| Compound | Case | Theory | Remark | Desorption energy of the etching product [eV] |
|---|---|---|---|---|
| 5-coordinate surface site on α-AlF₃(011̄2) | reaction AlCl2* + F* → Al vacancy + AlFCl2(g) at a top Al atom (originally bonded to 5 F), 1.92 nm² cell | RPBE//r²SCAN+rVV10 | not checked against measurements; a state may be metastable | 1.74 |